First-principles data

BaSr2O3 (P-3m1, no. 164), Sr on the Ba site, in the growth that favours it most
functional: r2SCAN with HSE06 band edges
remark: Its formation energy is below zero at every Fermi level, so either the crystal takes up this defect in bulk, or a competing phase that would limit it isn't listed
formation energy (charge 0, Fermi level at VBM): -0.21 eV